Simulation summary

## reaction Mo((CH3)3CN)2(N(CH3)2)2(g) + 6 HCHO(g) → Mo(s) + 4 C2H2(g) + 4 HCN(g) + 6 CO(g) + 15 H2(g)
optB88-vdW//rev-vdW-DF2 results
remark: this method missed its lab check, putting depositions too far uphill
electronic contribution to the reaction energy: 22.19 eV
thermodynamic driving force as ΔG of reaction at 200 °C, each gas at 1 bar: 4.24 eV
thermodynamic driving force as ΔG of reaction at 300 °C, each gas at 1 bar: 1.24 eV
thermodynamic driving force as ΔG of reaction at 400 °C, each gas at 1 bar: -1.78 eV

## reaction Ru(tmm)(CO)3(g) + CH3OH(g) → Ru(s) + CH3C(CH2)CH3(g) + HCHO(g) + 3 CO(g), tmm: trimethylenemethane
optB88-vdW//rev-vdW-DF2 results
remark: this method missed its lab check, putting depositions too far uphill
electronic contribution to the reaction energy: 2.34 eV
thermodynamic driving force as ΔG of reaction at 200 °C, each gas at 1 bar: -0.08 eV
thermodynamic driving force as ΔG of reaction at 300 °C, each gas at 1 bar: -0.53 eV
thermodynamic driving force as ΔG of reaction at 400 °C, each gas at 1 bar: -0.97 eV

## the reaction 2 Ni(CH2CHCH2)2(g) + 4 SiHCl3(g) → Ni2Si(s) + 3 SiCl4(g) + 4 CH3CHCH2(g)
optB88-vdW//rev-vdW-DF2 results
remark: this method missed its lab check, putting depositions too far uphill
electronic contribution to the reaction energy: -4.70 eV
thermodynamic driving force as ΔG of reaction at 200 °C, each gas at 1 bar: -5.14 eV
thermodynamic driving force as ΔG of reaction at 300 °C, each gas at 1 bar: -5.30 eV
thermodynamic driving force as ΔG of reaction at 400 °C, each gas at 1 bar: -5.44 eV

## reaction Rh(C2H4)2(acac)(g) + 43/4 O2(g) → Rh(s) + 7 CO2(g) + 2 CO(g) + 15/2 H2O(g), acac: acetylacetonate
r2SCAN+rVV10//rev-vdW-DF2 results
remark: this method missed its lab check, putting depositions too far uphill
electronic contribution to the reaction energy: -42.14 eV
thermodynamic driving force as ΔG of reaction at 200 °C, each gas at 1 bar: -45.15 eV
thermodynamic driving force as ΔG of reaction at 300 °C, each gas at 1 bar: -45.80 eV
thermodynamic driving force as ΔG of reaction at 400 °C, each gas at 1 bar: -46.44 eV